Calculated properties

r²SCAN+rVV10 run on tetragonal Ga₄Sb₃As (space group I4̄2m, #121), (110) slab, Ga₂SbAs termination above Ga, from the bulk band edges finished: ionization energy = 4.72 eV
DFT (r2SCAN) run on tetragonal Sc₂S (space group P4/nmm, #129), (110) slab, Sc₂S termination above Sc₂S finished: surface energy = 0.90 J/m2
r²SCAN+rVV10 run on orthorhombic MgZnSe₂ (space group Pmn2₁, #31) finished: formation energy = -1.12 eV/atom
hybrid DFT (HSE06) run on monoclinic ScVO₂(SeO₃)₂ (space group P2₁/c, #14), (011) slab, a half-occupied layer of O termination above Se, O, O, a half-occupied layer of O and ScO, from the bulk band edges finished: electron affinity = 4.11 eV